r2SCAN on r2SCAN+rVV10 geometries gives a Ru atom (bonded to 5 C, and to 4 Ru of the surface) of intact adsorbed (benzene)(1,3-cyclohexadiene)ruthenium on bare Ru(0001) slab (at a coverage of 0.99/nm²) (remark: partly dissociated, with a bond stretched by over 18%) a ground-state Bader charge of Ru of 0.37 e, a Bader charge of Ru with the core hole (hole charge included) of 0.03 e and a number of electrons gained by the adsorbate on core-hole formation from Bader analysis, which overestimates the charge transfer of 1.08. r²SCAN predicts that Ru_i migration in orthorhombic ZrSi2 (zirconium disilicide) (Cmcm, orthorhombic) (c < a < b setting) has a net atomic charge of Ru from Bader analysis, lowest-energy state of -2.01 e, a μ(Ru) in the lowest-energy state of 0 μB, a ground-state relaxation volume of 17.1 Å3, a shortest Ru-Si distance in the lowest-energy state of 2.29 Å and a shortest Ru-Zr distance in the lowest-energy state of 2.95 Å. r²SCAN gives Ru migration by the interstitial mechanism in W2N (I41/amd) a Bader atomic charge of ruthenium in the transition-state configuration of -0.55 e, a μ(Ru) at the transition state of 0 μB, a relaxation volume ΔV_rel at the transition state of 25.4 Å3, a minimum Ru-W distance at the transition state of 2.21 Å and a minimum Ru-N distance at the transition state of 2.35 Å. r2SCAN on r2SCAN+rVV10 geometries gives a surface Ru atom (bonded to 6 Al and 4 Ru, and to Ru of the adsorbate; 0.1 Å above the adsorbate-free surface's top heavy atom; Ru-Al 2.53 to 2.63 Å, Ru-Ru 2.98 to 3.10 Å, Ru-adsorbate Ru 3.02 Å) beside intact adsorbed (benzene)(1,3-cyclohexadiene)ruthenium on bare RuAl (110) substrate (at a coverage of 1.00/nm²) (remark: partly dissociated, with a bond stretched by over 18%; at best metastable, as a reacted form is lower) a ground-state Bader charge of Ru of -1.59 e and a Bader charge of Ru with the core hole (hole charge included) of -1.44 e. r²SCAN predicts that (111) cleavage through a layer of substitutional Ru on Rh sites in cubic Rh (rhodium) (Fm-3m, cubic) (1 Ru per 4 primitive in-plane unit cells (planar density 4.0 × 10¹⁴ cm⁻²), electrically neutral cell, fracture plane between layers 2.19 Å apart, Ru inside the crystal before fracture) (remark: may be of another magnetic state; r2SCAN probably overstates the clean faces' magnetism) has a partial charge on ruthenium from Bader analysis of 0.22 e, a shortest Ru-Rh interatomic distance of 2.674 Å and an elongation along the sheet normal of 0.03 Å. r²SCAN gives Si-site Ru in hexagonal NbSi2 (niobium disilicide) (P6222, hexagonal) a partial charge on ruthenium from Bader analysis of -0.74 e, a local magnetic moment on Ru of 0 μB, a relaxation volume ΔV_rel of 3.6 Å3, a shortest Ru-Si interatomic distance of 2.53 Å and a shortest Ru-Nb interatomic distance of 2.67 Å. r2SCAN+rVV10 predicts that one Ru atom on free-standing monolayer h-BN with a Stone-Wales defect (where it lands from above) (remark: the atom heals the defect) has a Bader partial charge of ruthenium of -0.35 e, a Hirshfeld spin moment of Ru of 0.00 μB, a total magnetisation of 0.0 μB, a nearest-neighbor Ru–B distance of 1.85 Å and a nearest-neighbor Ru–N distance of 2.11 Å.